Computed values

Within PBEsol at r²SCAN's lattice, a magnesium-for-zinc substitution in InGaZnO$_{4}$ (space group P2/m) (Ga and Zn ordered in rows, charge 0, Cs symmetry) is found to have a ⟨d(Mg–O)⟩ over 4 O neighbors of the defect Mg of 1.984 Å.